DFT results

In-Ga-Zn oxide (amorphous, 1:2:1 metal atomic ratio), O atom (bonded to 2 In, 1 Ga and 1 Zn at 2.01 to 2.23 Å), defect-free, quenched sample 7 / r2SCAN with semicore states (remark: such values missed their lab check; a learned potential made the glass) / ¹⁷O quadrupole coupling C_Q (eQV_zz/h): -2.05 MHz
α-alumina in R-3c, lead substituting for aluminum (Pb_Al), charge 0, spin 1/2, about C3 symmetry, nucleus: O with 4 Al at 1.81 to 2.01 Å, 4.21 Å from the atom with the most spin, mean of 3 alike / HSE (remark: the sign means little, as η is near 1) / ¹⁷O quadrupole coupling constant: -2.23 MHz / η: 0.92
homogeneous gas-phase protolytic reaction between MoCl3I and HI producing MoCl2I2 and HCl / ωB97M-V//ωB97X-D3(BJ) / quantum tunnelling correction factor at 100 °C from the Eckart model for the highest transition state: 1 / quantum tunnelling correction factor at 200 °C from the Eckart model for the highest transition state: 1 / quantum tunnelling correction factor at 300 °C from the Eckart model for the highest transition state: 1 / quantum tunnelling correction factor at 400 °C from the Eckart model for the highest transition state: 1
AlN (aluminum nitride), nickel interstitial defect (Ni_i), charge +1, 1 unpaired electron, no free-carrier scattering, 1e20 defects/cm³, 300 K, relaxation-time approximation / PBEsol (partly with r2SCAN force constants) + T-matrix and Boltzmann transport (remark: the same calculation in r2SCAN missed its lab check on dopants that give free carriers; the defect's scattering is probably a little low; leaves out scattering by the defect's spin or reorientation; sensitive to a small gap between the defect's levels) / phonon frequency at 50% thermal conductivity accumulation: 6.1 THz / phonon mean free path ℓ at which the normalised accumulated κ is 50%: 66 nm
aqueous species Ce(C5H7O2)2(H2O)4⁺, square antiprismatic, doublet, ligand bound by 4 carbonyl O; ligand, in any protonation state: acetylacetonate / ωB97M-V/SMD//B3LYP-D4 with 12 explicit outer waters / total charge on the outer waters from IAO population analysis: 0.08 e
HfS2 (P-3m1) with P on 1.04% of the S sites (3.1×10²⁰ cm⁻³), bulk layered crystal, periodic array of neutral dopants, at the undoped r2SCAN+rVV10 lattice, no spin-orbit coupling / r2SCAN on r2SCAN+rVV10 geometries (remark: not checked against measurements) / doping-induced shift of the lowest level of the split valence band edge (minority spin): -0.209 eV / minority-spin spectral weight carried by the lowest level arising from the splitting of the valence band maximum (VBM): 11 % / minority-spin VB edge shift (doped − undoped), second-lowest split level: -0.017 eV / minority-spin spectral weight of the second-lowest level of the split valence band edge: 68 % / doping-induced energy shift of the third-lowest VBM-derived level, minority spin: 0.523 eV / spectral weight of the 3rd-lowest sublevel of the split valence band maximum, minority-spin channel: 16 %
Si-O bond breaking by H2O, with assistance from H3PO4, in the water-solvated Si(OSiH3)(OH)F-OSiH3 cluster model of SiO2, 3 further explicit waters, etchant at 1 mol/L, associative path / ωB97M-V/C-PCM//B3LYP-D4 (remark: this method missed its lab check) / G(INT3, adduct) − G(separated reactants) at 25 °C: 55.0 kJ/mol
tetragonal TiAl (titanium aluminide) in P4/mmm, L10 structure, in tension along [100], other stresses relaxed / r²SCAN (remark: run without spin, though a magnetic state lies lower at the highest stress) / ΔV/V0 at 1% tensile strain: 0.4 % / ΔV/V0 at 2.5% tensile strain: 1.0 % / ΔV/V0 at 5% tensile strain: 2.0 % / ΔV/V0 at 7.5% tensile strain: 3.1 % / ΔV/V0 at 10% tensile strain: 4.1 % / ΔV/V0 at 12.5% tensile strain: 5.2 %
interstitial Ir in amorphous Zr2Al2O7, charge -1, Fermi level at mid-gap, mean over cells' lowest sites / PBEsol on r2SCAN geometries (remark: not checked against measurements; a learned potential made the glass) / E_sol vs. bulk Ir: 4.36 eV / solution energy relative to an isolated Ir atom: -4.02 eV
gas-phase oxidative addition Rh(EtCp) + CH3OH → RhH(CH3O)(EtCp) / ωB97M-V//ωB97X-D3(BJ) / Eckart transmission coefficient at 100 °C for the highest-energy transition state of the singlet path: 2.4 / Eckart transmission coefficient at 200 °C for the highest-energy transition state of the singlet path: 1.7 / Eckart transmission coefficient at 300 °C for the highest-energy transition state of the singlet path: 1.5 / Eckart transmission coefficient at 400 °C for the highest-energy transition state of the singlet path: 1.3
the reaction CH2CH* → CH2* + CH* on Al/Cu-terminated θ-CuAl2(101) / harmonic transition-state theory on rev-vdW-DF2 (remark: this method missed its lab check on barriers; the barrier may be too low, as DFT didn't follow the whole path) / log10(kf/s⁻¹) at 200 °C: -1.1 / log10(kf/s⁻¹) at 300 °C: 1.3 / log10(kf/s⁻¹) at 400 °C: 3.0 / log10 of the reverse rate coefficient in s⁻¹ per surface site at 300 °C, for unit coverages of the reacting species: 6.5
(111) surface of germanium with every outermost atom terminated by a single hydrogen atom, etch step (*Ge)GeHCl2 + HCl(g) → *GeH + GeHCl3(g) (HCl breaking the last Ge-Ge back bond), 1.25 nm² cell / r2SCAN+rVV10 / zero-point energy correction to the barrier relative to the adsorbed reactant: -0.05 eV / transition-state ZPVE relative to that of the separated reactants: -0.03 eV / zero-point vibrational energy (ZPVE) correction to the pre-reaction adsorption energy: 0.02 eV / ZPE(separated products) − ZPE(separated reactants): 0.04 eV